Simulation summary

Task: estimate the r2SCAN shifted to the HSE06 gap result for orthorhombic CaGeS2 (Pmc2_1, orthorhombic).
Answer: refractive index at long wavelengths 3.09, electronic permittivity 9.53, refractive index at 589 nm 3.40, birefringence at long wavelengths 0.626, birefringence at 589 nm 0.905 and onset of direct absorption at 1 per μm 1.11 eV

Q: What does r2SCAN+rVV10 shifted to the HSE06 gap give for orthorhombic KGe3AsP2 (Pmc2_1, orthorhombic)?
A: The refractive index at long wavelengths is 2.97, the electronic permittivity is 8.83, the refractive index at 589 nm is 3.48, the birefringence at long wavelengths is 0.286, the birefringence at 589 nm is 0.520 and the onset of direct absorption at 1 per μm is 2.04 eV.